We ran HSE on strontium on the barium site (6-fold site) in AuBa8N2 (No. 12) (4.17% Sr) and found that its density of states within about 0.4 eV of the Fermi level is 0.694 states/eV per atom.
When hafnium on the tantalum site (site 2 of 2) in ordered Ta0.5Nb0.5P (No. 5) (1 in 9) is calculated with GGA-PBEsol, the substitution energy is -0.33 eV.
We ran HSE on rhombohedral BiFeO3 (No. 161) and found that its calculated widest gap near the Fermi level is 3.506 eV, its calculated gap between filled and empty levels is 3.506 eV and its largest spin moment on one atom is 4.065 μB. Experiment gives BiFeO3 (R3c) an ordered moment of 3.7 μB (perovskite, for Fe, neutron diffraction).
We ran BEEF-vdW on a (101) slab of Fe2Si (No. 123) (10.5 Å film) (remark: doubtful: it includes the strain energy of another functional's geometry) and found that its surface energy is 2.60 J/m².
When the (110) surface of Fe4Co3Pd (I41/amd) (4.1 Å film) is calculated with r²SCAN, the surface energy is 2.21 J/m².
We ran mBEEF on La2MoSTe4 (No. 6) and found that its calculated band gap is 0.00 eV.
When ordered BaSe0.6S0.2Te0.2 (No. 8) is calculated with PET-OMAD-S (machine-learned potential), the transverse speed of sound in a polycrystal is 2.018 km/s and the elastic Debye temperature is 202.6 K.
We ran GGA-PBEsol on ordered Hf1.5Zr0.5CN (No. 99) (remark: doubtful) and found that its density of states within about 0.4 eV of the Fermi level is 0.190 states/eV per atom.